Within PET-OMat-S (machine-learned potential), MoCr7 [I4/mmm] is found to have a lowest Γ-point phonon frequency excluding acoustic modes (imaginary reported as negative) of 173.3 cm-1. Within r²SCAN, Al2NP [P3m1] (at p = 2.5 GPa) is found to have a lowest Γ-point phonon frequency excluding acoustic modes (imaginary reported as negative) of 159.3 cm-1. MgCa3O4 [P-43m] was studied in PBEsol, where its lowest Γ-point phonon frequency excluding acoustic modes (imaginary reported as negative) equals 162.2 cm-1. Mg8Cu2AlZn [P422] (-0.5% [001] uniaxial strain) was studied in r²SCAN, where its lowest Γ-point phonon frequency excluding acoustic modes (imaginary reported as negative) equals 102.2 cm-1. Within N12, NaGeSb [R3m] is found to have a lowest Γ-point phonon frequency excluding acoustic modes (imaginary reported as negative) of 93.47 cm-1. Within PBEsol, BaGeO [R-3m] is found to have a lowest Γ-point phonon frequency excluding acoustic modes (imaginary reported as negative) of 28.33 cm-1. Within r²SCAN, MgCd2ZnSe4 [P-42m] is found to have a lowest Γ-point phonon frequency excluding acoustic modes (imaginary reported as negative) of 44.26 cm-1, a mean phonon thermal conductivity κ_ph at a temperature of 300 K of 6.728 W m⁻¹ K⁻¹, a basal-plane (⊥ c) lattice thermal conductivity at T = 300 K of 7.103 W m⁻¹ K⁻¹, a κ_L,c(300 K) of 5.979 W m⁻¹ K⁻¹ and a mean phonon thermal conductivity κ_ph at 300 K, excluding phonon-isotope scattering of 6.912 W m⁻¹ K⁻¹. Within HSEsol, BaRu2Sb2 [I4/mmm] is found to have a lowest Γ-point phonon frequency excluding acoustic modes (imaginary reported as negative) of 93.28 cm-1. TiSe [P-6m2] (on the lattice of TiS) was studied in HISS+SOC, where its lowest Γ-point phonon frequency excluding acoustic modes (imaginary reported as negative) equals 369.9 cm-1. Within PBEsol, Sr2HgO2Cl2 [C2/m] ((001) biaxial strain, ε = -1%) is found to have a lowest Γ-point phonon frequency excluding acoustic modes (imaginary reported as negative) of 36.06 cm-1, an orientationally averaged electronic relative permittivity ε_r,∞ of 3.650 and a mean long-wavelength refractive index of 1.911. Sb2CrO2S3 [I4/mmm] was studied in r²SCAN, where its lowest Γ-point phonon frequency excluding acoustic modes (imaginary reported as negative) equals 38.28 cm-1. YScGe2O7 [C2] was studied in HSE06, where its lowest Γ-point phonon frequency excluding acoustic modes (imaginary reported as negative) equals 98.45 cm-1. CaInVF6 [P312] (-2.25% [0001] uniaxial strain) was studied in PBEsol (remark: doubtful: the cell isn't fully relaxed), where its lowest Γ-point phonon frequency excluding acoustic modes (imaginary reported as negative) equals 33.02 cm-1. HfTiVN3 [P3m1] ((0001) biaxial strain, ε = +0.8%) was studied in r²SCAN, where its lowest Γ-point phonon frequency excluding acoustic modes (imaginary reported as negative) equals 132.8 cm-1. Within PBEsol, PtCu3 [Pm-3m] (+2.4% biaxial strain in the (001) plane, other dimensions held) is found to have a lowest Γ-point phonon frequency excluding acoustic modes (imaginary reported as negative) of 127.0 cm-1. Within PET-OMat-S (machine-learned potential), ZrNi2Cu3 [P6/mmm] is found to have a lowest Γ-point phonon frequency excluding acoustic modes (imaginary reported as negative) of 14.56 cm-1.